First-principles data

monoclinic Rb2HgUCl6 (P2_1/m) / r2SCAN+rVV10 / average QTAIM atomic volume of Rb: 29.4 Å³ / average QTAIM atomic volume of Hg: 45.3 Å³ / average QTAIM atomic volume of U: 18.7 Å³ / average QTAIM atomic volume of Cl: 33.6 Å³
trigonal AgNiAuF6 (P-31c) / r2SCAN+U / average QTAIM atomic volume of Ag: 18.7 Å³ / average QTAIM atomic volume of Ni: 8.9 Å³ / average QTAIM atomic volume of Au: 16.3 Å³ / average QTAIM atomic volume of F: 14.0 Å³
monoclinic Sc8Ga2Si (C2/m) / DFT (r2SCAN) / average QTAIM atomic volume of Sc: 15.9 Å³ / average QTAIM atomic volume of Ga: 35.1 Å³ / average QTAIM atomic volume of Si: 36.7 Å³
tetragonal Pa2InSb3 (P-4m2) / r2SCAN+rVV10 / average QTAIM atomic volume of Pa: 22.9 Å³ / average QTAIM atomic volume of In: 22.9 Å³ / average QTAIM atomic volume of Sb: 30.7 Å³
monoclinic FeRh2Se4 (Cm) / DFT (r2SCAN) / average QTAIM atomic volume of Fe: 11.0 Å³ / average QTAIM atomic volume of Rh: 15.4 Å³ / average QTAIM atomic volume of Se: 21.6 Å³
cubic Y3Ni6Si2 (Im-3m) / DFT (r2SCAN) / average QTAIM atomic volume of Y: 15.4 Å³ / average QTAIM atomic volume of Ni: 13.9 Å³ / average QTAIM atomic volume of Si: 17.2 Å³
C3H16As2N2O8 (C2/c) / r2SCAN+rVV10 / average QTAIM atomic volume of C: 8.1 Å³ / average QTAIM atomic volume of H: 3.5 Å³ / average QTAIM atomic volume of As: 8.0 Å³ / average QTAIM atomic volume of O: 16.7 Å³ / average QTAIM atomic volume of N: 12.8 Å³
monoclinic HfTiNb2C4 (P2/m) / DFT (r2SCAN) / average QTAIM atomic volume of Hf: 10.6 Å³ / average QTAIM atomic volume of Ti: 8.2 Å³ / average QTAIM atomic volume of Nb: 10.8 Å³ / average QTAIM atomic volume of C: 12.4 Å³
orthorhombic La3RhSi2 (Pnma) / DFT (r2SCAN) / average QTAIM atomic volume of La: 24.7 Å³ / average QTAIM atomic volume of Rh: 23.2 Å³ / average QTAIM atomic volume of Si: 29.8 Å³
tetragonal Cs3TiBr7 (P4/mbm) / r2SCAN+rVV10 / average QTAIM atomic volume of Cs: 39.7 Å³ / average QTAIM atomic volume of Ti: 9.0 Å³ / average QTAIM atomic volume of Br: 39.4 Å³
hexagonal CaRh2Ga9 (P6/mmm) / DFT (r2SCAN) / average QTAIM atomic volume of Ca: 16.1 Å³ / average QTAIM atomic volume of Rh: 18.5 Å³ / average QTAIM atomic volume of Ga: 18.1 Å³
CsTe2O6 (R-3m) / DFT (r2SCAN) / average QTAIM atomic volume of Cs: 35.6 Å³ / average QTAIM atomic volume of Te: 9.6 Å³ / average QTAIM atomic volume of O: 14.5 Å³
orthorhombic Sr3Au9Ge2 (Pnnm) / DFT (r2SCAN) / average QTAIM atomic volume of Sr: 17.7 Å³ / average QTAIM atomic volume of Au: 23.8 Å³ / average QTAIM atomic volume of Ge: 17.6 Å³
tetragonal Ca2Cu4ZnSi3 (P-4m2) / DFT (r2SCAN) / average QTAIM atomic volume of Ca: 13.1 Å³ / average QTAIM atomic volume of Cu: 15.9 Å³ / average QTAIM atomic volume of Zn: 15.2 Å³ / average QTAIM atomic volume of Si: 19.1 Å³
monoclinic Ca10VO4(PO4)5F2 (Pm) / DFT (r2SCAN) / average QTAIM atomic volume of Ca: 11.8 Å³ / average QTAIM atomic volume of V: 7.3 Å³ / average QTAIM atomic volume of P: 2.7 Å³ / average QTAIM atomic volume of O: 14.8 Å³ / average QTAIM atomic volume of F: 17.3 Å³
Cr2NiPt6 (Fmmm) / DFT (r2SCAN) / average QTAIM atomic volume of Cr: 9.2 Å³ / average QTAIM atomic volume of Ni: 10.2 Å³ / average QTAIM atomic volume of Pt: 16.7 Å³